Formula; Theory; Remark; Static dielectric constant
a-Al0.69Zr0.17Hf0.14O1.655; r²SCAN; a learned potential made the glass; 12.2